DFT results

1. uncovered monoclinic HfO₂ (1̄11), etch step *HfF + HF(g) → *HfF-F + H (on 1 O), where F is shared with Hf (HF splitting its H-F bond; once the site has reacted with 1 HF), surface unit cell of 1.31 nm²: rev-vdW-DF2//r2SCAN+rVV10 (remark: not checked against measurements; a higher saddle may lie on the way; the saddle covers only a later part of the step; the saddle covers only part of the step) energy barrier for the back reaction 0.05 eV
2. (2×1) Ge(100) with one hydrogen atom chemisorbed on each atom of the surface dimers, etch step (*Ge)Ge(OH)3 + H2O(g) + NH3(g) → *GeH + Ge(OH)4(g) + NH3(g) (H2O breaking the last Ge-Ge back bond, with NH3 as the proton's relay; once the site has reacted with 2 H2O), 1.28 nm² supercell: HSE06-D3(BJ)//r2SCAN+rVV10 (remark: r2SCAN+rVV10 missed its lab check on barriers; may include the relief of strain in an etched pit) reverse activation energy relative to the adsorbed products 0.33 eV
3. otherwise H-covered Si(001)-2×1, reaction Ge2H5* + H* → GeH2* + GeH4(g) (elimination from an adsorbed fragment; the group's GeH3 leaves with the other site's H, and its Ge atom bonds to that site) at the two atoms of one dimer (Ge-Ge2H5 and Ge-H), 2.36 nm² cell: HSE06-D3(BJ)//r2SCAN+rVV10 (remark: not checked against measurements; other bonds change too) back-reaction barrier, largest climb from a minimum to a saddle point 1.05 eV
4. HfO₂/Ge(001) interface with a nearby oxygen vacancy, 1.2 Å into the amorphous HfO2 from interface 1, the upper (001) face of Ge against HfO2, total charge +1, reaction: H in the O vacancy → the vacancy + H on a nearby anion: r²SCAN (remark: one path at one site in one model; the products have a lower arrangement; not checked against measurements) barrier height for the reverse reaction 0.41 eV, energy difference between final and initial states, E_f − E_i -0.09 eV
5. clean alpha-Al₂O₃ (0001), reaction MoF6 → MoF5* + F* (dissociative adsorption), surface cell area 1.37 nm²: RPBE//r2SCAN+rVV10 (remark: r2SCAN+rVV10 missed its lab check on barriers; a barrierless path may exist; a lower path may exist; other bonds change too; the path was followed in a higher electronic state; the saddle covers only part of the step; the saddle may be that of another motion) barrier of the reverse reaction, largest rise from a local minimum to a saddle point 3.45 eV
6. β-Si₃N₄(0001) slab covered with 6.0 Cl/nm² and 6.0 NH/nm², etch step (*N)2(*NH)SiCl + HF(g) + HF(g) → (*N)(*NH)SiClF + *NH + HF(g) (HF breaking the Si-N back bond (to *N), with a second HF as the proton's relay), 1.50 nm² supercell: rev-vdW-DF2//r2SCAN+rVV10 (remark: r2SCAN+rVV10 missed its lab check on barriers; a higher saddle may lie on the way; the saddle covers only a later part of the step; the saddle covers only part of the step) reverse activation energy relative to the adsorbed products 1.28 eV
7. otherwise clean In₀.₂₅Ga₀.₇₅N(101̄0) surface, reaction Mg(C5H5)2(g) + NH2* → NH(MgC5H5)* + C5H6(g) (exchange with a surface group; the two bonds swap partners) at a surface Ga atom, neighbouring N capped by H, 1.39 nm² simulation cell: rev-vdW-DF2//r2SCAN+rVV10 (remark: not checked against measurements; a higher saddle may lie on the way; a lower path may exist; crowded by its periodic images; one random arrangement of the alloy; the saddle covers only a later part of the step; the saddle covers only part of the step) reverse activation energy from the adsorbed products 0.49 eV
8. a Si dangling bond (backed by two Si and one Ge) near the interface of HfO2/SiO2 on Si0.5Ge0.5(001) strained to Si, 0.5 Å into the Si0.5Ge0.5 from interface 1, the upper (001) face of Si0.5Ge0.5 against SiO2, total charge 0, reaction: Si-H → bare Si + H in a nearby bond: HSE (remark: one path at one site in one model; the products have a lower arrangement; this method missed its lab check) barrier height for the reverse reaction 0.67 eV, energy difference between final and initial states, E_f − E_i 1.87 eV
9. bare Ta(110), reaction WCl4* → WCl3* + Cl* (further dissociation; following WCl5 → WCl4* + Cl*; the grafted W is bonded to four Ta of the surface), 1.23 nm² cell: r2SCAN+rVV10 (remark: not checked against measurements; other bonds change too; the starting surface has a lower form) activation energy for the back reaction 1.68 eV
10. clean GaAs(110) surface, etch step *AsH2 + *AsH → *As + AsH3(g) (AsH3 forming from AsH2 and a neighbouring AsH; once the site has reacted with 3 HBr), 1.35 nm² supercell: RPBE//r2SCAN+rVV10 (remark: not checked against measurements; the initial surface may have a lower form; the product's form varies between like surfaces) reverse activation energy relative to the adsorbed products 0.23 eV
11. Si(111), with one F on each top Si atom, etch step (*Si)3SiF + NF3(g) → (*Si)2SiF2 + *Si(NF2) (NF3 breaking the Si-Si back bond), 1.15 nm² cell: r2SCAN+rVV10 (remark: this method missed its lab check on barriers; a lower path may exist; a structure isn't fully relaxed; its electronic state is in doubt; the path was followed in a higher electronic state; the saddle covers only part of the step) E_a,reverse relative to an intermediate 1.52 eV
12. normal Ge–Ge bond close to the interface between a nitrided GeO₂ film and a (001)-oriented Ge substrate, 1.1 Å into the Ge from interface 2, total charge 0, reaction: among the atoms of Ge-Ge + NH3, a step that breaks Ge-N, Ge-Ge and N-H and forms Ge-H, Ge-H, Ge-O and Ge-N: HISS (remark: one path at one site in one model; a more direct path may be much lower; an end point may not be fully relaxed; more than one step, with one saddle converged; not checked against measurements) barrier height for the reverse reaction 1.10 eV
13. clean In₂O₃(111) surface of the bixbyite phase, ligand transfer O* + COF2 → O-COF* + F*, which hands F to a top In atom (originally bonded to 5 O), surface unit cell of 1.78 nm²: r2SCAN+rVV10 (remark: not checked against measurements; a barrierless path may exist; a higher saddle may lie on the way; the saddle covers only a later part of the step; the saddle covers only part of the step) energy barrier for the back reaction 0.01 eV
14. F-terminated α-cristobalite SiO₂(101) (4.9 F nm⁻²), etch step (*O)3SiF + HF(g) + NH3(g) → (*O)2SiF2 + *OH + NH3(g) (HF breaking the Si-O back bond, with NH3 as the proton's relay), 1.63 nm² supercell: HSE06-D3(BJ)//r2SCAN+rVV10 (remark: r2SCAN+rVV10 missed its lab check on barriers; a higher saddle may lie on the way; the saddle covers only a later part of the step; the saddle covers only part of the step) reverse activation energy relative to the adsorbed products 0.49 eV
15. bare GaN(10-10), etch step CF3I(g) → CF3 (on 1 Ga) + I (on 1 Ga), where the CF3 is held only through its F, with no bond from its C to the surface (CF3I breaking its C-I bond), 0.99 nm² cell: RPBE//r2SCAN+rVV10 (remark: not checked against measurements; a far lower form of the product probably exists) energy barrier for the reverse reaction -0.11 eV